## Sc7NiCl12 (R-3)
r2SCAN+U results
heat of formation: -2.03 eV per atom

## Ru2MgTb3 (P4/mmm)
r²SCAN results
remark: 4f moments left out
net magnetic moment μ: 0.00 μB/atom

## TlInS2 (P3121)
r2SCANh results
calculated energy band gap: 2.51 eV
measured: TlInS2 (C2/c): band gap = 2.2 eV (indirect)

## Au2NbZr2Sc (P4/mmm)
r²SCAN results
density: 9.96 g/cm3
energy relative to the most stable decomposition products: 40 meV atom⁻¹
cohesive energy (E_coh): 5.25 eV per atom
N(E_F): 0.93 per eV per atom

## CoTiNb2S6 (P6322)
r²SCAN results
volume per atom: 17.4 A^3/atom

## ullmannite-type PdSbTe
r²SCAN results
density: 8.18 g/cm3
energy relative to the most stable decomposition products: -34 meV atom⁻¹
cohesive energy (E_coh): 3.35 eV per atom
N(E_F): 0.44 per eV per atom

## CrNaCs2Cl6 (Fm-3m)
r2SCAN+U results
highest magnetic moment on any atom: 2.75 Bohr magnetons
saturation magnetization: 0.00 T
FM stabilisation energy against the most favourable competing order: -1 meV per magnetic atom

## sodium tetrathiotantalate (P-42_1c)
r2SCAN+rVV10 results
net magnetic moment μ: 0.00 μB/atom

## Sr2BiO2(AsO4) (Cmc21)
PBE results
volume per atom: 17.2 A^3/atom

## PtSc2B (R-3m)
r²SCAN results
density: 7.16 g/cm3
cohesive energy (E_coh): 5.44 eV per atom
N(E_F): 0.58 per eV per atom

## FeMnSi (Pnma)
r²SCAN results
remark: the magnetic order is undecided
highest magnetic moment on any atom: 2.62 Bohr magnetons
saturation magnetization: 1.59 T
magnitude of the spin polarization at the Fermi level: 23 %
FM stabilisation energy against the most favourable competing order: 2 meV per magnetic atom

## ULuF6 (P2_1/m)
r²SCAN results
calculated energy band gap: 1.46 eV